Simulation summary

When Re on Ga's site in beta-Ga2O3 in C2/m (on the Ga site with 6 O neighbours at a mean 2.00 Å, net spin 1 μB at charge +3 and 2 μB at charge +2) is calculated with r2SCAN meta-GGA (remark: the host also self-traps holes; such energies were too low in their lab check), the vertical excitation energy from the VBM to the defect level, initial charge state +3 is 1.40 eV.

When a pair made of a F-on-O substitution and an O monovacancy (FO–VO) in α-quartz silicon dioxide in No. 154 (spin magnetic moments of 0 and 1 μB in charge states +3 and +2, respectively, metastable in charge state +2) is calculated with HISS (remark: one charge is never the lowest (negative U); the pair isn't bound at some charges; an unsure charge correction; such values missed their lab check), the Franck-Condon photoionization energy for electron release from charge +2 is 7.42 eV and the vertical emission energy for recombination of a valence band hole with the defect in charge state +2 is 1.56 eV.

We ran r2SCAN meta-GGA on F on N's site next to interstitial H in wurtzite GaN in P63mc (net spin 0 μB at charge +3 and 1 μB at charge +2) (remark: one charge is never the lowest (negative U); the pair isn't bound at some charges; such energies were too low in their lab check) and found that its Franck-Condon photoionization energy for electron release from charge +2 is 1.56 eV and its vertical emission energy for recombination of a valence band hole with the defect in charge state +2 is 0.81 eV.

When a Pd-on-Zr substitution (PdZr) in monoclinic zirconium oxide in No. 14 (net magnetization 0 μB (q = -2), 1 μB (q = -3)) is calculated with r2SCAN meta-GGA (remark: such energies were too low in their lab check), the Franck-Condon photoionization energy for electron release from charge -3 is 1.78 eV.

When Cu on Ti's site in rutile TiO2 in P42/mnm (net spin 1 μB at charge -2 and 0 μB at charge -3) is calculated with HISS (remark: depends on the cell's size; such values missed their lab check), the Franck-Condon photoionization energy for electron release from charge -3 is 1.42 eV.

We ran HSE06 hybrid DFT on interstitial N in HfZrO4 in Pc (net spin 0 μB at charge -1 and 1 μB at charge -2) (remark: one charge is never the lowest (negative U); such energies were too low in their lab check) and found that its Franck-Condon photoionization energy for electron release from charge -2 is 4.38 eV.

We ran HISS on a Te-on-O substitution (TeO) in α-aluminium oxide in No. 167 (net magnetization 1 μB (q = -1), 0 μB (q = -2)) (remark: one charge is never the lowest (negative U); such values missed their lab check) and found that its Franck-Condon photoionization energy for electron release from charge -2 is 2.93 eV and its vertical emission energy for recombination of a valence band hole with the defect in charge state -2 is 6.51 eV.

When an In antisite on the P site (InP) in zinc-blende indium(III) phosphide (net magnetization 1 μB (q = -1), 0 μB (q = -2)) is calculated with HSE06 hybrid DFT (remark: such energies were too low in their lab check), the Franck-Condon photoionization energy for electron release from charge -2 is 0.30 eV and the vertical emission energy for recombination of a valence band hole with the defect in charge state -2 is 1.05 eV.